Calculated properties

| crystal | space group | method | result |
|---|---|---|---|
| hexagonal HfTi$_{2}$B$_{6}$ | P6/mmm, no. 191 | r2SCAN | interband ε2 (0.5 eV) 33; interband ε2 (0.75 eV) 37; interband ε2 (1 eV) 36; interband ε2 (1.25 eV) 34; interband ε2 (1.5 eV) 29; interband ε2 (2 eV) 23 |
| monoclinic Y$_{4}$FeCl$_{4}$ | C2/c, no. 15 | r2SCAN+rVV10 | net magnetic moment 0.00 μB/atom |